First-principles data

Sc<sub>4</sub>TiAl<sub>3</sub> [P4/mmm], neutral V<sub>Ti</sub> center, 32-atom supercell | rev-vdW-DF2 | density of states within about 0.4 eV of the Fermi level: 0.778 states/eV per atom | spin polarisation near the Fermi level: 1.57 % | net spin moment of the cell: 8.627 μB | largest spin moment on one atom: 1.505 μB
LaCoN3 [C2/m], neutral Co vacancy, 30-atom cell | r2SCAN | net spin moment of the cell: 1 μB | largest spin moment on one atom: 1.256 μB